Calculated properties

Formula & Space group & Functional & Result \\
\hline
Pd$_5$VAs & P4/mmm, tetragonal & LDA & elastic stiffness c13 172.7 GPa; elastic stiffness c33 252.6 GPa; elastic stiffness c44 83.49 GPa; maximum atom-resolved spin moment 1.452 μB; magnetocrystalline anisotropy energy (positive for an easy axis) 0.051 meV atom⁻¹; K$_u$ 0.555 MJ/m³ \\
Zn$_3$CdS$_3$Te & R3m, rhombohedral & LDA & elastic stiffness c13 42.24 GPa; elastic stiffness c33 111.5 GPa; elastic stiffness c44 22.06 GPa; ν (Hill average) 0.332; polycrystalline longitudinal sound velocity 4.523 km s⁻¹; polycrystalline shear wave velocity 2.269 km s⁻¹ \\
ZnCo$_2$Sc$_3$ & P4/mmm, tetragonal & r2SCAN & elastic stiffness c13 60.86 GPa; elastic stiffness c33 146.7 GPa; elastic stiffness c44 66.24 GPa; maximum atom-resolved spin moment 1.243 μB; ν (Hill average) 0.234; polycrystalline longitudinal sound velocity 5.654 km s⁻¹ \\
Pd$_4$Pt$_3$Fe$_8$Mn & P4mm, tetragonal & r2SCAN & elastic stiffness c13 142.0 GPa; elastic stiffness c33 250.6 GPa; elastic stiffness c44 100.1 GPa; maximum atom-resolved spin moment 3.566 μB; ν (Hill average) 0.314; polycrystalline longitudinal sound velocity 4.995 km s⁻¹ \\